Computed values

Q: What does r²SCAN+rVV10 give for WNi3P4 (space group P-6m2, No. 187)?
A: The mass per unit volume is 7.76 g/cc, the signed distance to the hull of all other phases (positive above) is 207 meV atom⁻¹, the crystal binding energy relative to isolated atoms is 4.97 eV/atom and the DOS at the Fermi level is 0.44 per eV per atom.

Task: estimate the r2SCAN meta-GGA result for Ga5P3Se2S (space group Pmm2, No. 25).
Answer: mass per unit volume 4.34 g/cc, signed distance to the hull of all other phases (positive above) 5 meV atom⁻¹ and crystal binding energy relative to isolated atoms 3.56 eV/atom